Compound & Symmetry & Functional & Remark & Result & experiment \\
\hline
Tm2Mn3Ge5 & P4/mnc & r2SCAN meta-GGA & 4f moments left out & largest atomic moment 3.21 μB; magnetisation 0.19 T; size of the spin polarisation at Fermi level 14 %; lead of parallel spins over the best other order -105 meV per magnetic atom & - \\
ScTiSn & I4/mmm & r2SCAN meta-GGA & - & largest atomic moment 1.07 μB; magnetisation 0.31 T; size of the spin polarisation at Fermi level 51 %; lead of parallel spins over the best other order 31 meV per magnetic atom & - \\
Li4Ni(AsO4)2 & P21/c & r2SCAN+U & the magnetic order is undecided & largest atomic moment 1.68 μB; magnetisation 0.13 T; lead of parallel spins over the best other order 0.0 meV per magnetic atom & - \\
Ru3IrO8 & Immm & r2SCAN meta-GGA & - & largest atomic moment 0.66 μB; magnetisation 0.05 T; size of the spin polarisation at Fermi level 6 %; lead of parallel spins over the best other order -11 meV per magnetic atom & - \\
Sr8V6O19 & C2 & r2SCAN+U & - & largest atomic moment 1.39 μB; magnetisation 0.00 T; lead of parallel spins over the best other order -13 meV per magnetic atom & - \\
AlMoO3 & P2_1/c & r2SCAN+U & - & largest atomic moment 1.66 μB; magnetisation 0.00 T; lead of parallel spins over the best other order -215 meV per magnetic atom & - \\
Co6H & P-31m & r2SCAN meta-GGA & - & largest atomic moment 1.79 μB; magnetisation 1.84 T; size of the spin polarisation at Fermi level 65 %; lead of parallel spins over the best other order 137 meV per magnetic atom & - \\
Ni3AlO6 & R3 & r2SCAN meta-GGA & the magnetic order is undecided & largest atomic moment 1.18 μB; magnetisation 0.39 T; size of the spin polarisation at Fermi level 100 %; lead of parallel spins over the best other order 1 meV per magnetic atom & - \\
MnGaGe & P4/nmm & r2SCAN meta-GGA & - & largest atomic moment 3.42 μB; magnetisation 0.00 T; size of the spin polarisation at Fermi level 0.00 %; lead of parallel spins over the best other order -18 meV per magnetic atom & ordered moment = 1.66 μB (Cu2Sb type, for Mn, M(I) site), saturation magnetisation = 0.417 T (293 K) \\
CaLaFeSbO6 & P2_1 & r2SCAN+U & - & largest atomic moment 3.40 μB; magnetisation 0.00 T; lead of parallel spins over the best other order -8 meV per magnetic atom & - \\
MnCo3Ga4 & P4/mmm & r2SCAN meta-GGA & - & largest atomic moment 3.19 μB; magnetisation 0.26 T; size of the spin polarisation at Fermi level 18 %; lead of parallel spins over the best other order 11 meV per magnetic atom & - \\
Nb2Mn3Al & P6_3/mmc & r2SCAN meta-GGA & - & largest atomic moment 2.85 μB; magnetisation 0.00 T; size of the spin polarisation at Fermi level 0.00 %; lead of parallel spins over the best other order -185 meV per magnetic atom & - \\
Mn2SiB2 & Cmmm & r2SCAN meta-GGA & - & largest atomic moment 2.34 μB; magnetisation 0.00 T; size of the spin polarisation at Fermi level 0.00 %; lead of parallel spins over the best other order -185 meV per magnetic atom & - \\
Ba8Mn8O21 & Pm & r2SCAN+U & - & largest atomic moment 3.19 μB; magnetisation 0.00 T; lead of parallel spins over the best other order -71 meV per magnetic atom & - \\
CuMgO2 & C2/m & r2SCAN meta-GGA & - & largest atomic moment 0.66 μB; magnetisation 0.00 T; lead of parallel spins over the best other order -8 meV per magnetic atom & - \\
Sc3Co2Ge3 & Cmcm & r2SCAN meta-GGA & - & largest atomic moment 1.08 μB; magnetisation 0.00 T; size of the spin polarisation at Fermi level 0.00 %; lead of parallel spins over the best other order -7 meV per magnetic atom & - \\